First-principles data

titanium ruthenium platinum silicide (Ti₄RuPtSi₄) in C2/m, monoclinic by DFT (r2SCAN) -> average nearest-neighbor distance around Ru (CN = 4) 2.345 Å, average nearest-neighbor distance around Pt (CN = 4) 2.376 Å